Calculated properties

We ran PBEsol on neutral antisite iridium on the zirconium sublattice (15-fold site) in monoclinic Zr10IrSb5 (space group C2, #5) (32-atom supercell) and found that its near-Fermi-level density of states (DOS, window half-width ≈ 0.4 eV) is 0.789 states/eV per atom.